DFT results

When the transition state of the gas-phase oxidative addition Rh(acac)(cod) + CH4 → RhH(acac)(CH3)(cod) (singlet path; acac: acetylacetonate, cod: 1,5-cyclooctadiene) is calculated with ωB97X-D3(BJ), the length of the C-H bond being cleaved is 1.58 angstrom, the order of the breaking carbon-hydrogen bond from Mayer analysis is 0.34, the bond-forming Rh···C distance is 2.13 angstrom, the MBO of the forming Rh–C bond is 0.73, the bond-forming Rh···H distance is 1.55 angstrom and the MBO of the forming Rh–H bond is 0.64.
We ran DFT-r2SCAN on a Ge dangling bond (backed by three Ge) near the interface of GeO2 on Ge(001) (0.9 Å into the Ge from interface 1, total charge 0, reaction: Ge-Cl + H2O → Ge-OH + HCl) (remark: one path at one site in one model; not checked against measurements) and found that its forward activation energy is 0.95 eV.
We ran detailed balance with unit sticking on rev-vdW-DF2 on Zn(C2H5)2/W(110) (remark: this method missed its lab check on binding energies; some starts fell apart, so it may be short-lived) and found that its log10 of the thermal desorption rate constant k_des in s⁻¹ at 200 °C is -1.8, its log10 of the thermal desorption rate constant k_des in s⁻¹ at 300 °C is 1.5 and its log10 of the thermal desorption rate constant k_des in s⁻¹ at 400 °C is 3.7.
When the aqueous reaction S(O)2(OH)(OOH) + SiH(OH)2(SiH3) → H2SO4 + Si(OH)3(SiH3) (undissociated molecules at 1 mol/L in pure water, no explicit solvent) is calculated with ωB97M-V/C-PCM//B3LYP-D4 (remark: checked against only a few measurements), the reaction free energy at 25 °C is -467.3 kJ mol⁻¹.
When a surface O atom (bonded to H and Zn, and to In of the adsorbate; donating an H bond to O; 0.5 Å above the adsorbate-free surface's top heavy atom) beside the adsorbed product of the step O-H* + InEt3 → O-InEt2* + C2H6 on hydroxylated (0001) surface of wurtzite ZnO with 5.6 bridging OH groups per nm² (at a coverage of 0.92/nm²) is calculated with r2SCAN on r2SCAN+rVV10 geometries (remark: the slab has an unscreened polarization field; the product may have lower forms), the O Bader charge (ground state) is -1.34 e and the final-state Bader charge of O, including the core-hole charge is -0.86 e.
When the wurtzite polymorph of Zn0.67Mg0.33O with Se substituting for 4.17 of every 100 anions (cell and ions relaxed to zero stress, single Zn32Mg16O46Se2 SQS cell) is calculated with DFT-HSE06 (remark: not checked against measurements), the static k value perpendicular to the c-axis at fixed strain is 7.37 and the κ33 (static, fixed strain) is 8.56.
We ran r2SCAN with HSE06 band edges on a sodium substitutional on zinc (Na_Zn) in Zn4SeS3 (space group P-43m) (alloy with ordered site occupancies) (remark: a further charge may be stable; this method missed its lab check) and found that its most positive stable charge is 0.00 e and its lower limit of the stable charge states is -1 e.
When the etch step (*O)3Si(OSi(CH3)3) + HCl(g) → (*O)3SiCl + Si(CH3)3(OH)(g) (HCl replacing OSi(CH3)3) on a-SiO2 with 2.1 OSiMe3/nm² and 2.1 OH/nm² (scission of the 1.59 Å bond at the Si with starting Si-O bonds of 1.59, 1.61, 1.65 and 1.65 Å, in-plane cell area 1.45 nm²) is calculated with rev-vdW-DF2//r2SCAN+rVV10 (remark: r2SCAN+rVV10 missed its lab check on barriers; a higher saddle may lie on the way; one patch of a glass that a learned potential made; one site of one small amorphous model; the saddle covers only a later part of the step; the saddle covers only part of the step), the energy barrier for the back reaction from the adsorbed product complex is 0.75 eV.